Simulation summary

## ZnSiTe3, sheet
MACE-MPA-0 (machine-learned potential) results
enthalpy of formation: -0.1 eV per atom

## BaAl2TiO6 (P21/m)
rigid-ion Morse (force field) results
modulus of rigidity (Hill average): 42.98 GPa
polycrystalline Young's modulus (Hill): 109.4 GPa